DFT results

At the LDA level, triclinic C$_{14}$H$_{6}$Br$_{2}$O$_{2}$ [#2] (under an applied pressure of 4 GPa) (remark: doubtful) shows an electron effective mass of 2.04 electron masses. According to GAM, C14H14N4O4 [P-1] (+4.5% biaxial strain in the (100) plane) (remark: doubtful) has an electron effective mass of 8.39 electron masses.